DFT results

| crystal | space group | system | theory | remark | E_surf [J m⁻²] |
|---|---|---|---|---|---|
| RhCoAl2 (110) surface | Fm-3m | 4.1 Å thick | HSE06 | doubtful: it includes the strain energy of another functional's geometry | 2.4 |
| SrO2 | Cmcm | (100) surface, 5.2 Å film | PBEsol | - | 0.4 |
| Ca2Pd6Ga (001) surface | C2/m | 17.6 Å thick | r2SCAN+D3(BJ)-ATM | - | 1.2 |
| CoPd2 (001) surface | Immm | 16.2 Å thick | BEEF-vdW | - | 1.6 |